Relaxed structures from a DFT study of Sc on Hf's site near the interface of amorphous HfO2 on amorphous InGaZn4O7

They can include metastable forms and reference structures, such as a clean host or a free molecule. Learned potentials proposed many of the starting structures, and made any amorphous part.

A periodic cell (Ga11Hf39In11O157ScZn44, charge -1), relaxed in r2SCAN:
263
Lattice="11 0 0 0 11 0 0 0 26.5684" pbc="T T T"
O 4.385 8.613 0.145
O 10.946 7.109 0.553
O 2.946 6.476 0.666
In 1.448 2.509 0.842
O 6.774 8.96 0.907
O 9.713 9.488 0.869
Zn 0.154 10.773 1.05
Zn 7.339 7.098 1.108
O 6.172 5.539 1.32
Zn 5.902 1.784 1.416
O 1.281 4.473 1.475
Zn 2.855 8.361 1.454
O 1.855 9.956 1.506
O 5.164 10.971 1.517
In 7.987 10.504 1.581
O 10.849 1.564 2.028
Zn 4.425 6.018 1.968
Zn 3.322 0.059 2.147
Zn 10.161 7.922 2.173
O 7.797 1.433 2.317
O 2.618 1.858 2.47
Zn 5.535 9.136 2.493
O 5.402 3.225 2.581
O 8.896 4.12 2.684
Zn 6.92 4.359 2.7
Ga 9.294 2.355 2.783
O 8.421 7.253 2.78
O 4.239 7.799 2.881
Zn 1.47 5.176 3.215
O 3.452 5.416 3.608
O 0.114 6.51 3.646
O 7.043 9.952 3.573
Zn 0.984 1.839 3.712
In 3.733 3.21 3.732
O 10.256 9.179 3.903
O 3.988 10.59 4.004
In 9.039 5.715 4.123
Zn 5.789 0.24 4.372
O 1.717 3.526 4.438
O 9.96 1.879 4.522
Zn 8.21 8.703 4.465
O 7.085 4.885 4.624
Ga 3.619 7.042 4.609
O 2.191 8.358 4.568
Zn 10.144 10.94 4.73
Ga 0.403 7.962 4.758
O 5.026 2.064 5.032
O 1.268 0.3 5.088
Ga 2.741 10.036 5.164
Zn 6.367 3.363 5.478
O 8.274 7.203 5.668
O 5.053 7.384 5.712
Zn 1.049 4.702 5.913
O 10.048 4.97 5.859
Zn 9.565 3.077 6.111
Zn 6.527 6.146 6.104
O 8.891 10.38 6.101
O 2.388 6.103 6.251
O 6.012 10.85 6.37
Ga 1.18 1.367 6.633
O 0.091 7.94 6.562
O 7.771 2.424 6.724
Zn 5.366 8.989 6.747
Zn 4.679 1.306 6.769
Ga 7.693 0.503 6.932
O 0.469 3.018 6.92
O 5.342 4.504 6.871
O 3.307 9.5 6.875
In 9.463 6.591 7.33
O 2.85 1.136 7.38
Zn 10.224 9.578 7.381
Zn 3.711 5.314 7.483
Zn 1.995 7.681 7.539
O 0.058 0.351 7.685
O 7.617 5.541 7.959
O 6.348 8.356 8.345
In 6.571 3.666 8.42
O 5.224 2.024 8.503
Ga 2.67 10.477 8.456
O 7.694 0.284 8.743
Zn 0.642 3.9 8.721
O 10.675 5.575 8.726
O 9.405 8.4 8.744
O 3.487 6.923 8.831
O 1.422 9.134 8.778
O 2.607 4.165 8.874
Zn 3.313 2.377 9.221
Ga 0.225 0.953 9.432
Zn 4.642 8.372 9.466
Zn 5.731 0.559 9.644
In 6.744 6.473 9.61
O 4.185 10.263 9.59
O 2.032 0.797 9.807
O 10.666 2.623 9.81
In 7.719 9.361 9.799
O 5.343 4.908 10.006
In 10.968 8.969 10.322
Zn 8.269 1.37 10.419
O 7.368 3.139 10.397
In 3.286 5.532 10.444
O 10.088 10.896 10.361
Ga 10.295 5.931 10.47
O 8.439 6.134 10.875
O 6.072 8.013 10.857
O 4.067 2.11 11.043
O 0.575 7.119 11.021
O 6.908 10.997 11.091
Zn 5.571 3.367 11.36
In 3.285 0.001 11.538
O 8.955 8.88 11.495
Zn 8.428 4.279 11.637
O 10.427 4.568 11.721
Zn 10.785 2.642 11.785
O 1.555 9.789 11.878
O 3.715 6.927 12.048
O 2.3 4.608 12.065
Zn 2.066 7.966 12.162
Zn 9.431 10.649 12.24
O 9.078 1.618 12.275
Zn 2.73 2.67 12.439
Zn 8.292 7.409 12.548
O 4.7 9.751 12.547
Ga 5.162 7.965 12.578
O 1.03 1.804 12.932
Zn 6.351 10.799 12.938
O 5.168 4.04 13.145
Zn 0.61 5.405 13.094
O 6.54 7.036 13.414
O 3.724 0.931 13.457
O 8.192 4.114 13.559
Zn 3.49 5.091 13.623
O 6.524 1.631 13.755
Ga 8.256 2.279 13.845
O 1.383 7.128 13.755
Zn 1.012 10.963 13.757
O 9.521 6.698 13.889
O 10.201 9.989 13.872
Zn 6.494 5.093 13.989
Zn 10.746 8.139 14.3
O 7.149 9.597 14.268
O 2.991 3.232 14.391
O 10.963 4.321 14.642
Zn 4.071 10.278 14.598
Hf 4.788 2.252 14.679
O 4.514 8.235 14.699
O 2.172 9.743 14.856
Sc 1.162 2.725 15.014
O 9.262 1.503 15.165
Hf 9.319 5.259 15.326
O 3.134 5.799 15.416
Hf 2.563 7.744 15.397
Hf 8.723 10.339 15.36
Hf 6.501 7.844 15.525
O 0.972 0.884 15.628
O 7.265 5.901 15.613
O 4.755 0.703 16.025
O 5.143 3.789 16.021
O 0.63 7.954 16.137
O 8.443 8.36 16.12
O 8.218 3.774 16.23
O 7.522 0.457 16.56
O 10.227 10.01 16.614
Hf 1.291 10.315 16.847
O 1.885 3.345 16.864
O 5.375 6.567 17.016
O 5.853 9.102 17.003
Hf 3.407 4.65 17.073
O 9.814 6.037 17.132
Hf 8.741 2.071 17.2
O 2.893 8.771 17.175
Hf 6.61 4.714 17.365
Hf 10.079 8.047 17.443
Hf 5.832 0.066 17.663
O 1.95 0.685 18.111
O 10.25 3.518 18.073
Hf 4.45 7.918 18.184
O 10.148 1.033 18.289
O 7.247 2.845 18.319
O 2.97 6.209 18.323
Hf 0.933 2.318 18.486
O 4.883 4.25 18.489
O 0.306 9.393 18.641
O 7.679 5.812 18.751
O 8.743 8.654 18.921
O 7.476 0.258 19.022
O 4.716 9.868 18.971
O 5.085 1.483 19.215
Hf 9.565 5.107 19.179
O 2.295 3.772 19.313
O 0.29 6.838 19.341
Hf 9.358 10.602 19.55
O 5.621 7.406 19.829
Hf 4.183 3.221 20.081
Hf 1.847 5.662 20.088
Hf 7.199 1.97 20.302
Hf 7.649 7.668 20.285
O 8.635 3.626 20.379
Hf 1.051 8.752 20.36
O 0.616 1.98 20.511
O 2.747 7.568 20.618
O 2.382 10.293 20.566
Hf 4.344 10.953 20.562
O 10.929 4.666 20.746
O 8.973 1.107 20.844
O 8.971 6.393 20.943
O 5.894 3.398 21.112
O 10.864 10.325 21.051
O 3.328 1.652 21.194
O 3.603 5.034 21.199
O 8.335 9.501 21.295
O 6.152 0.503 21.437
Hf 10.007 2.727 21.554
Hf 4.678 7.343 21.662
Hf 1.571 0.706 21.823
O 4.701 9.418 21.89
O 10.944 7.973 22.067
O 6.698 7.957 22.158
O 1.403 5.931 22.317
Hf 10.218 5.876 22.461
O 7.854 2.512 22.683
O 5.74 5.862 22.668
Hf 6.586 10.014 22.704
Hf 9.869 9.851 22.838
O 10.833 1.141 22.944
O 1.748 3.264 22.962
Hf 6.542 4.043 22.971
O 1.633 9.714 23.011
Hf 2.972 4.687 23.143
O 10.303 3.919 23.202
O 8.276 5.466 23.445
O 3.562 7.266 23.366
Hf 1.532 7.705 23.457
O 4.625 3.466 23.634
O 8.27 10.864 23.568
O 2.343 0.993 23.786
O 8.825 8.245 23.783
Hf 7.098 7.054 24.092
O 5.715 0.582 24.242
Hf 0.541 2.463 24.472
O 10.962 6.707 24.485
O 6.043 8.871 24.507
Hf 7.757 1.494 24.65
O 10.767 9.661 24.735
Hf 4.05 1.873 24.85
Zn 9.134 4.127 24.894
O 2.467 5.66 24.874
O 7.173 3.563 24.98
Hf 1.825 10.423 24.998
O 9.542 2.083 25.109
O 5.588 6.108 25.272
O 2.139 8.403 25.285
Hf 3.904 7.16 25.478
O 2.388 2.899 25.592
Hf 9.842 8.082 25.636
O 10.981 4.096 25.743
O 3.65 0.012 25.764
O 8.182 6.982 25.913
O 0.805 0.869 26.055
Hf 5.553 10.176 26.055
O 7.275 0.387 26.324
Zn 5.897 4.39 26.267
O 5.091 2.597 26.381
Hf 1.086 5.637 26.401

A periodic cell (Ga11Hf39In11O157ScZn44, net moment 1 μB), relaxed in r2SCAN:
263
Lattice="11 0 0 0 11 0 0 0 26.5684" pbc="T T T"
O 4.372 8.607 0.15
O 10.942 7.102 0.54
O 2.935 6.471 0.667
In 1.455 2.488 0.835
O 9.713 9.482 0.847
O 6.768 8.957 0.903
Zn 0.166 10.757 1.04
Zn 7.334 7.094 1.103
O 6.169 5.534 1.317
Zn 5.9 1.776 1.41
O 1.277 4.453 1.47
Zn 2.847 8.352 1.463
O 5.154 10.965 1.518
O 1.842 9.938 1.562
In 7.988 10.499 1.566
O 10.854 1.55 2.017
Zn 4.42 6.008 1.963
Zn 3.319 0.045 2.164
Zn 10.166 7.916 2.163
O 7.799 1.424 2.307
O 2.619 1.848 2.469
Zn 5.535 9.129 2.492
O 5.406 3.216 2.579
O 8.9 4.11 2.67
Zn 6.924 4.35 2.691
Ga 9.298 2.345 2.767
O 8.425 7.243 2.772
O 4.244 7.787 2.88
Zn 1.47 5.155 3.214
O 3.45 5.404 3.606
O 0.116 6.494 3.642
O 7.047 9.942 3.568
Zn 0.985 1.825 3.71
In 3.736 3.198 3.729
O 10.257 9.16 3.896
O 3.994 10.574 4.015
In 9.05 5.697 4.112
Zn 5.795 0.229 4.37
O 1.72 3.508 4.444
Zn 8.207 8.667 4.428
O 9.961 1.868 4.509
O 7.096 4.87 4.617
Ga 3.627 7.032 4.598
O 2.194 8.337 4.573
Zn 10.142 10.927 4.701
Ga 0.404 7.944 4.754
O 5.031 2.05 5.029
O 1.265 0.283 5.093
Ga 2.737 10.018 5.163
Zn 6.368 3.353 5.463
O 8.284 7.187 5.661
O 5.054 7.365 5.712
Zn 1.055 4.674 5.92
O 10.057 4.951 5.856
Zn 9.567 3.059 6.096
Zn 6.537 6.133 6.09
O 8.905 10.39 6.096
O 2.384 6.08 6.264
O 6.017 10.84 6.377
Ga 1.18 1.34 6.642
O 0.095 7.928 6.564
O 7.773 2.415 6.728
Zn 5.376 8.978 6.726
Zn 4.678 1.296 6.765
Ga 7.699 0.497 6.924
O 0.458 2.986 6.936
O 5.354 4.489 6.869
O 3.304 9.476 6.875
In 9.477 6.561 7.318
O 2.855 1.119 7.388
Zn 10.208 9.563 7.351
Zn 3.719 5.291 7.472
Zn 2.006 7.658 7.533
O 0.099 0.3 7.72
O 7.636 5.516 7.955
O 6.362 8.333 8.329
In 6.589 3.641 8.405
O 5.233 2.008 8.508
Ga 2.68 10.45 8.453
O 7.72 0.267 8.74
Zn 0.645 3.868 8.732
O 10.668 5.54 8.741
O 9.405 8.385 8.732
O 3.503 6.887 8.84
O 1.47 9.08 8.823
O 2.61 4.14 8.873
Zn 3.322 2.355 9.215
Zn 4.649 8.346 9.425
Ga 0.256 0.918 9.46
Zn 5.786 0.523 9.593
In 6.754 6.44 9.596
O 4.227 10.248 9.56
O 2.065 0.763 9.822
In 7.713 9.333 9.783
O 10.726 2.588 9.88
O 5.355 4.882 10.006
In 10.938 8.922 10.278
Zn 8.293 1.366 10.422
O 7.382 3.12 10.398
In 3.3 5.486 10.438
O 10.12 10.864 10.395
Ga 10.29 5.884 10.484
O 6.079 7.982 10.835
O 8.434 6.099 10.89
O 0.551 7.1 11.039
O 4.042 2.13 11.061
O 6.936 10.989 11.094
Zn 5.58 3.349 11.35
In 3.372 0.008 11.498
O 8.933 8.842 11.487
Zn 8.428 4.247 11.657
O 10.431 4.539 11.757
Zn 10.815 2.612 11.858
O 1.628 9.79 11.877
O 2.291 4.59 12.081
O 3.723 6.891 12.069
Zn 2.078 7.936 12.097
Zn 9.344 10.615 12.226
O 9.095 1.607 12.295
Zn 2.725 2.646 12.494
Zn 8.267 7.371 12.544
Ga 5.171 7.966 12.527
O 4.725 9.745 12.515
Zn 6.348 10.81 12.941
O 1.015 1.77 13.109
O 5.185 4.033 13.137
Zn 0.62 5.438 13.094
O 6.497 7.041 13.442
O 3.776 0.945 13.454
Zn 1.025 10.833 13.511
O 8.204 4.111 13.588
Zn 3.519 5.113 13.591
O 1.365 7.213 13.74
O 6.566 1.626 13.788
Ga 8.298 2.276 13.876
O 9.515 6.693 13.887
O 10.2 10.009 13.855
Zn 6.489 5.077 14.046
Zn 10.702 8.151 14.309
O 7.16 9.603 14.263
O 3.008 3.245 14.425
Zn 4.046 10.352 14.648
Hf 4.832 2.292 14.685
O 0.013 4.354 14.665
O 4.468 8.364 14.729
O 2.061 9.963 14.951
Sc 1.193 2.796 15.099
O 9.335 1.505 15.189
Hf 9.325 5.257 15.329
Hf 2.558 7.812 15.349
O 3.149 5.895 15.356
Hf 8.722 10.361 15.354
Hf 6.503 7.873 15.519
O 7.292 5.931 15.636
O 5.208 3.861 15.974
O 4.756 0.764 16.05
O 0.63 8.009 16.14
O 8.446 8.383 16.116
O 8.243 3.769 16.24
O 0.959 1.235 16.389
O 7.524 0.485 16.543
O 10.235 10.041 16.599
O 1.94 3.545 16.89
Hf 1.255 10.254 16.917
Hf 3.486 4.796 17.049
O 5.334 6.574 16.987
O 5.869 9.122 17.003
O 9.823 6.049 17.126
Hf 8.747 2.061 17.233
O 2.884 8.796 17.159
Hf 6.643 4.715 17.379
Hf 10.061 8.044 17.448
Hf 5.836 0.097 17.675
O 10.274 3.536 18.075
O 2.112 0.634 18.211
Hf 4.457 7.949 18.175
O 10.125 1.037 18.349
O 7.256 2.871 18.328
Hf 0.926 2.364 18.38
O 2.986 6.263 18.355
O 4.896 4.264 18.471
O 0.328 9.377 18.63
O 7.686 5.845 18.748
O 8.743 8.667 18.919
O 7.471 0.299 19.016
O 4.719 9.892 18.959
O 5.085 1.503 19.211
Hf 9.568 5.135 19.201
O 0.267 6.84 19.34
O 2.265 3.769 19.353
Hf 9.327 10.619 19.584
O 5.607 7.423 19.82
Hf 4.167 3.239 20.067
Hf 1.827 5.654 20.114
Hf 7.19 1.998 20.339
Hf 7.637 7.682 20.292
O 0.618 1.972 20.445
O 8.646 3.635 20.375
Hf 1.037 8.747 20.384
O 2.36 10.332 20.483
Hf 4.342 10.97 20.557
O 10.927 4.676 20.747
O 2.709 7.581 20.669
O 8.957 1.117 20.879
O 8.956 6.399 20.949
O 10.85 10.326 21.046
O 5.876 3.426 21.107
O 3.332 1.664 21.186
O 3.596 5.053 21.199
O 8.315 9.506 21.286
O 6.143 0.509 21.433
Hf 10.043 2.732 21.524
Hf 4.664 7.342 21.663
Hf 1.564 0.727 21.791
O 4.674 9.43 21.88
O 10.927 7.97 22.062
O 6.678 7.972 22.157
O 1.386 5.92 22.321
Hf 10.193 5.88 22.486
O 7.798 2.508 22.671
O 5.738 5.873 22.659
Hf 6.551 10.024 22.719
Hf 9.846 9.848 22.83
O 10.836 1.155 22.916
O 1.727 3.259 22.937
Hf 6.521 4.051 22.983
O 1.656 9.705 22.95
Hf 2.953 4.682 23.144
O 10.283 3.914 23.188
O 3.556 7.25 23.366
Hf 1.53 7.705 23.441
O 8.263 5.466 23.453
O 4.607 3.469 23.633
O 8.253 10.859 23.564
O 2.346 0.992 23.756
O 8.815 8.243 23.773
Hf 7.083 7.059 24.093
O 5.698 0.57 24.23
Hf 0.527 2.462 24.463
O 10.951 6.706 24.47
O 6.021 8.867 24.509
Hf 7.741 1.495 24.643
O 10.779 9.648 24.696
Hf 4.041 1.869 24.846
Zn 9.122 4.12 24.896
O 2.455 5.652 24.875
O 7.166 3.561 24.985
Hf 1.826 10.425 24.954
O 9.533 2.071 25.088
O 5.579 6.102 25.267
O 2.141 8.411 25.262
Hf 3.892 7.154 25.48
O 2.373 2.894 25.575
Hf 9.839 8.081 25.628
O 10.965 4.092 25.729
O 3.634 0.009 25.757
O 8.177 6.989 25.906
O 0.805 0.851 26.036
Hf 5.535 10.171 26.063
O 7.257 0.388 26.317
Zn 5.888 4.385 26.271
O 5.08 2.59 26.376
Hf 1.077 5.621 26.404

A periodic cell (Ga11Hf39In11O157ScZn44, charge +1), relaxed in r2SCAN:
263
Lattice="11 0 0 0 11 0 0 0 26.5684" pbc="T T T"
O 4.371 8.62 0.142
O 10.945 7.123 0.534
O 2.941 6.481 0.658
O 9.718 9.502 0.838
In 1.487 2.495 0.852
O 6.764 8.972 0.908
Zn 0.176 10.771 1.047
Zn 7.339 7.113 1.11
O 6.175 5.552 1.318
Zn 5.899 1.794 1.435
O 1.298 4.462 1.478
Zn 2.858 8.364 1.472
O 5.161 10.981 1.526
O 1.849 9.949 1.56
In 7.991 10.51 1.572
O 10.87 1.563 2.014
Zn 4.423 6.01 1.967
Zn 3.325 0.047 2.18
Zn 10.171 7.928 2.166
O 7.807 1.438 2.299
O 2.635 1.852 2.484
Zn 5.543 9.138 2.512
O 5.408 3.241 2.589
O 8.91 4.12 2.661
Zn 6.935 4.364 2.691
Ga 9.309 2.355 2.76
O 8.431 7.252 2.772
O 4.249 7.793 2.875
Zn 1.472 5.157 3.23
O 3.454 5.41 3.609
O 0.119 6.498 3.638
O 7.059 9.951 3.573
Zn 0.991 1.828 3.72
In 3.744 3.208 3.747
O 10.267 9.162 3.895
O 4.007 10.56 4.02
In 9.059 5.7 4.11
Zn 5.804 0.23 4.38
Zn 8.215 8.671 4.437
O 9.967 1.867 4.501
O 1.727 3.511 4.451
O 7.109 4.865 4.62
Ga 3.636 7.037 4.596
O 2.2 8.333 4.575
Zn 10.149 10.929 4.697
Ga 0.41 7.943 4.756
O 5.04 2.044 5.032
O 1.275 0.28 5.095
Ga 2.745 10.014 5.167
Zn 6.379 3.347 5.46
O 8.29 7.183 5.662
O 5.064 7.36 5.709
Zn 1.058 4.664 5.933
O 10.064 4.942 5.853
Zn 9.571 3.053 6.093
Zn 6.544 6.125 6.089
O 8.913 10.386 6.092
O 2.386 6.069 6.275
O 6.024 10.832 6.384
O 0.098 7.918 6.564
Ga 1.185 1.326 6.651
O 7.78 2.404 6.732
Zn 5.386 8.971 6.723
Zn 4.683 1.289 6.767
Ga 7.707 0.488 6.928
O 0.457 2.968 6.941
O 5.364 4.478 6.872
O 3.314 9.468 6.877
In 9.485 6.545 7.314
Zn 10.205 9.548 7.343
O 2.862 1.109 7.397
Zn 3.724 5.271 7.467
Zn 2.008 7.636 7.535
O 0.118 0.27 7.729
O 7.647 5.497 7.956
O 6.371 8.315 8.327
In 6.606 3.62 8.4
O 5.244 1.994 8.511
Ga 2.687 10.431 8.454
O 7.733 0.247 8.745
Zn 0.647 3.844 8.739
O 10.676 5.521 8.738
O 9.411 8.37 8.732
O 3.516 6.861 8.846
O 1.493 9.049 8.836
O 2.615 4.117 8.874
Zn 3.329 2.333 9.21
Zn 4.654 8.328 9.409
Ga 0.265 0.891 9.467
Zn 5.802 0.506 9.587
In 6.755 6.42 9.588
O 4.242 10.229 9.56
O 2.074 0.738 9.83
In 7.718 9.313 9.781
O 10.73 2.559 9.888
O 5.369 4.856 10.021
In 10.941 8.898 10.266
Zn 8.312 1.334 10.434
O 7.392 3.083 10.399
In 3.315 5.454 10.433
O 10.134 10.843 10.417
Ga 10.286 5.859 10.477
O 6.078 7.963 10.831
O 8.432 6.07 10.887
O 4.047 2.105 11.061
O 0.54 7.076 11.051
O 6.941 10.967 11.1
Zn 5.589 3.312 11.343
O 8.936 8.821 11.489
In 3.394 10.982 11.486
Zn 8.435 4.209 11.644
O 10.434 4.507 11.747
Zn 10.812 2.577 11.864
O 1.648 9.756 11.864
O 2.3 4.551 12.076
O 3.728 6.852 12.091
Zn 2.081 7.9 12.079
Zn 9.345 10.579 12.244
O 9.103 1.566 12.33
Zn 2.724 2.605 12.492
Zn 8.268 7.344 12.525
Ga 5.179 7.943 12.515
O 4.735 9.727 12.542
Zn 6.372 10.793 12.95
O 1.008 1.737 13.134
O 5.191 3.985 13.149
Zn 0.634 5.402 13.059
O 6.506 7.024 13.436
O 3.778 0.935 13.453
Zn 1.024 10.79 13.465
O 8.212 4.071 13.577
Zn 3.53 5.075 13.575
O 1.367 7.169 13.732
O 6.589 1.596 13.832
Ga 8.326 2.239 13.919
O 9.505 6.659 13.875
O 10.205 9.969 13.887
Zn 6.5 5.065 13.998
Zn 10.699 8.098 14.298
O 7.17 9.577 14.281
O 2.991 3.22 14.435
O 0.022 4.325 14.64
Zn 4.047 10.318 14.613
Hf 4.838 2.274 14.686
O 4.478 8.319 14.724
O 2.056 9.895 14.9
Sc 1.192 2.798 15.087
O 9.405 1.483 15.236
Hf 9.301 5.202 15.284
Hf 2.597 7.733 15.301
O 3.153 5.829 15.359
Hf 8.73 10.303 15.383
Hf 6.515 7.847 15.523
O 7.272 5.893 15.616
O 4.744 0.727 16.039
O 5.163 3.82 16.016
O 0.642 7.984 16.139
O 8.448 8.344 16.135
O 8.207 3.711 16.21
O 7.514 0.471 16.515
O 1.106 1.121 16.463
O 10.23 9.984 16.669
Hf 1.242 10.032 16.84
O 1.869 3.53 16.896
O 5.334 6.573 16.984
O 5.877 9.11 17.019
Hf 3.444 4.764 17.079
O 9.776 6.002 17.06
O 2.909 8.755 17.103
Hf 8.706 2.031 17.251
Hf 6.626 4.721 17.363
Hf 10.08 7.945 17.503
Hf 5.816 0.089 17.655
O 1.988 0.86 17.653
O 10.225 3.556 18.08
Hf 4.462 7.94 18.174
O 10.158 1.049 18.347
O 7.249 2.916 18.344
O 2.965 6.277 18.351
Hf 0.835 2.48 18.48
O 4.883 4.303 18.487
O 0.473 9.266 18.64
O 7.672 5.889 18.729
O 8.784 8.689 18.931
O 4.659 9.926 18.943
O 7.48 0.363 18.975
O 5.061 1.534 19.195
Hf 9.531 5.166 19.214
O 0.138 6.701 19.199
O 2.243 3.827 19.35
Hf 9.299 10.651 19.596
O 5.599 7.455 19.824
Hf 4.167 3.309 20.093
Hf 1.768 5.707 20.109
Hf 7.178 2.05 20.333
Hf 7.63 7.72 20.295
O 8.613 3.675 20.403
O 0.589 2.045 20.473
Hf 1.116 8.915 20.472
O 2.349 10.499 20.45
Hf 4.358 0.029 20.559
O 2.685 7.619 20.657
O 10.891 4.695 20.783
O 8.934 1.16 20.87
O 8.924 6.431 20.964
O 10.827 10.413 21.042
O 5.871 3.462 21.125
O 3.35 1.739 21.193
O 3.565 5.081 21.206
O 8.3 9.55 21.273
O 6.152 0.553 21.428
Hf 9.979 2.781 21.587
Hf 4.662 7.37 21.673
Hf 1.573 0.848 21.838
O 4.666 9.472 21.865
O 10.929 8.007 22.036
O 6.668 8.015 22.158
O 1.368 5.945 22.318
Hf 10.166 5.924 22.507
O 5.743 5.907 22.645
O 7.827 2.564 22.683
Hf 6.541 10.063 22.726
Hf 9.844 9.884 22.834
O 10.825 1.192 22.948
O 1.693 3.231 22.916
O 1.654 9.73 22.891
Hf 6.515 4.09 23.003
Hf 2.906 4.679 23.141
O 10.268 3.963 23.233
O 3.547 7.281 23.359
Hf 1.516 7.727 23.441
O 8.246 5.498 23.468
O 4.587 3.508 23.64
O 8.251 10.897 23.558
O 2.39 1.003 23.758
O 8.816 8.276 23.763
Hf 7.077 7.1 24.099
O 5.698 0.612 24.227
Hf 0.496 2.497 24.508
O 10.937 6.74 24.458
O 6.021 8.908 24.505
Hf 7.734 1.516 24.665
O 10.797 9.665 24.676
Hf 4.053 1.898 24.862
Zn 9.101 4.162 24.932
O 2.428 5.679 24.859
Hf 1.838 10.453 24.944
O 7.156 3.582 24.996
O 9.521 2.097 25.125
O 2.148 8.445 25.245
O 5.578 6.125 25.256
Hf 3.884 7.169 25.475
O 2.36 2.929 25.569
Hf 9.839 8.113 25.633
O 3.634 0.038 25.771
O 10.944 4.125 25.753
O 8.177 7.024 25.903
O 0.814 0.869 26.029
Hf 5.53 10.189 26.081
O 7.261 0.394 26.315
Zn 5.885 4.411 26.285
O 5.08 2.613 26.395
Hf 1.082 5.635 26.425
